DFT results

| compound | system | theory | remark | E<sub>vac</sub>(with adsorbate) − E<sub>vac</sub>(without adsorbate) [eV] |
|---|---|---|---|---|
| amorphous SiO2 with 2.1 OSiMe3 and 2.1 OH per nm² | reacted CF3COOH (turned into C3H4F3O2 (with CH3 from the slab, on Si)), coverage 0.69 per nm² | r2SCAN on r2SCAN+rVV10 geometries | one small patch, and a learned potential made the glass; the surface is metastable, as it has a lower form; other products may be lower | 0.49 |
| bare α-Al2O3(0001) | intact adsorbed dicobalt hexacarbonyl tert-butylacetylene, coverage 0.73 per nm² | r2SCAN on r2SCAN+rVV10 geometries | a bond of the surface opens | -0.65 |
| hydroxylated monoclinic ZrO<sub>2</sub> (-111) facet with 4.5 μ-OH groups per nm² | intact adsorbed benzaldehyde, at a coverage of 0.75/nm² | r2SCAN on r2SCAN+rVV10 geometries | a bond of the surface opens | -0.13 |
| hydroxylated monoclinic HfO<sub>2</sub> (001) facet with 7.6 μ-OH groups per nm² | intact adsorbed XeF2, at a coverage of 0.95/nm² | r2SCAN on r2SCAN+rVV10 geometries | at best metastable, as a reacted form is lower | -0.25 |